[PBEsol at r2SCAN's lattice] monoclinic hafnium(IV) oxide [P2_1/c], oxygen-site carbon complexed with oxygen-site sulfur (C_O–S_O), charge +4, at a 3-fold site of O, C1 symmetry, local vibrational mode: the highest of 3, mainly a stretch of O-C (remark: its lab check passed, but had no case like this): ν_harm = 1302 cm⁻¹
[CCSD(T)//ωB97X-D3(BJ)] dissociative ionization of gaseous SiH2FBr into SiHFBr + H⁺ + 2 e⁻ by electron impact (remark: not checked against measurements): thermochemical threshold at 0 K = 17.57 eV